crystal	space group	theory	average volume per atom [Å³ per atom]
WReS3Se	P3m1	PBE+D3(BJ)	18
Ge2 Pt3 Zn3	Pm	GGA-PBEsol	16